Simulation summary

## ScGa₂PO₇ (space group Cm, #8), -0.75% [010] uniaxial strain
DFT-LDA results
volume per atom: 11 Å^3/atom

## CdAgCu₂ (space group P4/mmm, #123)
revPBE results
density of electronic states g(E) within roughly 0.2 eV on either side of the Fermi level: 0.288 states/eV per atom

## Cu₂GaAlSe₄ (space group I-4, #82)
DFT-LDA results
harmonic average of the effective mass of holes over crystal directions: 0.163 m₀

## WMoS₂Te₂ (space group P-6m2, #187), +1.6% (10-10) biaxial strain
r²SCAN+rVV10 results
volume per atom: 22 Å^3/atom

## ScInAl₂O₆ (space group R3, #146), +2% (11-20) biaxial strain, out-of-plane dimension fixed
GGA-PBEsol results
remark: doubtful
ΔE vs. the undeformed cell: 9.826 meV/atom

## InAlNSb (space group P3m1, #156), -2% [0001] uniaxial strain
GGA-PBE results
remark: without LO-TO splitting
highest phonon wavenumber at q = 0 (without LO–TO splitting): 659 cm^-1

## hcp Zr
GGA-PBEsol results
density of electronic states g(E) within roughly 0.2 eV on either side of the Fermi level: 1.021 states/eV per atom
mean Fermi speed: 3.342 10⁵ m/s
direction-averaged ωp: 4.139 eV
intraband plasma energy for polarisation parallel to the basal plane: 3.954 eV
Drude plasma energy ħω_p along the c axis: 4.487 eV
direction-averaged resistivity scaling figure of merit (ρ0λ): 12.52 10⁻¹⁶ Ω m²

## TaNb₃C₂N₂ (space group I4/mmm, #139), -1.5% (001) biaxial strain
PET-OMat-S (machine-learned potential) results
ΔE vs. the undeformed cell: 11.67 meV/atom
mean in-plane stress (negative in compression): -11.58 GPa

## ZrNbW₂N₄ (space group Pmm2, #25)
PET-OMat-S (machine-learned potential) results
remark: without LO-TO splitting
highest phonon wavenumber at q = 0 (without LO–TO splitting): 629 cm^-1

## BaCaF2I2 (space group R3m)
LAK results
remark: doubtful: it includes the strain energy of another functional's geometry
ΔHf: -3.0 eV/atom

## Hg₄S₃Se (space group P3m1, #156), in the unit cell of Cd₄S₃Se
r2SCAN meta-GGA results
⟨dNN⟩: 2.562 angstrom
mean distance between the mercury site and the 4 closest atoms: 2.577 angstrom

## Li₂NbSbO₆ (space group R3, #146)
GGA-PBE results
remark: doubtful
conduction-band effective mass: 0.78 m₀